Crystal & Space group & Functional & Remark & Energy of formation [eV per atom] \\
\hline
Ag3VO4 & I-42m & r2SCAN+D3(BJ)-ATM & doubtful: it includes the strain energy of another functional's geometry & -1.2 \\
ZrTi3Si3Ge & Pm & LAK & doubtful: it includes the strain energy of another functional's geometry & -0.7 \\